Computed values

According to r²SCAN, B19 MoIr (r2SCAN structure, axes b < a < c) has a vF (Fermi-surface average) of 6.80 ×10⁵ m/s.